Computed values

PBEsol gives magnesium-site silver (site 1 of 2) in ordered MgSn0.5Si0.5N2 in I-4 (sublattice concentration 1/8) a calculated widest gap in the density of states around E_F of 1.008 eV and a calculated energy gap between occupied and unoccupied states of 0.000 eV.